{"formula": "amorphous In-Ga oxide (In:Ga = 1:2)", "case": "Ga atom (bonded to 5 O; to 4 O without the defect; 3.98 Å from the defect) at an O vacancy (charge 0; the missing O was bonded to 3 Ga; nearest metals Ga at 1.4 Å, Ga at 1.6 Å, Ga at 2.3 Å, In at 3.2 Å and In at 3.7 Å)", "xc": "r²SCAN", "remark": "such values missed their lab check; a learned potential made the glass; includes a lasting rearrangement of the glass; the sign means little, as η is near 1", "⁷¹Ga QCC (C_Q) [MHz]": 19.0, "ηQ": 0.91}